interstitial oxygen near the SiO₂-on-Si₀.₇₅Ge₀.₂₅(001) interface, Si₀.₇₅Ge₀.₂₅ strained to Si, 0.1 Å into the Si0.75Ge0.25 from interface 1, bonded to 2 Si at charge 0, bonded to 2 Si at charge -2 / hybrid DFT (HSE06) (remark: one site in one model; one charge is only metastable; its rebonding leaves an atom further out short of a bond; this method missed its lab check; includes rebonding) / optical (vertical) defect level for charge -1 → 0, referenced to the valence band edge of Si₀.₇₅Ge₀.₂₅: -0.08 eV / lattice relaxation energy following the vertical -1 → 0 transition: 3.55 eV / offset ΔQ of the potential energy minima in the configuration coordinate diagram, 0/-1: 12.5 amu^½ Å